First-principles data

Task: estimate the HSE06 on r2SCAN+rVV10 geometries result for rock-salt GaN co-doped with 4.17 at.% Be and 4.17 at.% Si (cation basis) (unstressed, disorder represented by a single Ga<sub>44</sub>Be<sub>2</sub>Si<sub>2</sub>N<sub>48</sub> quasirandom cell) (remark: this method missed its lab check).
Answer: calculated electronic band gap (counting any defect levels) 2.04 eV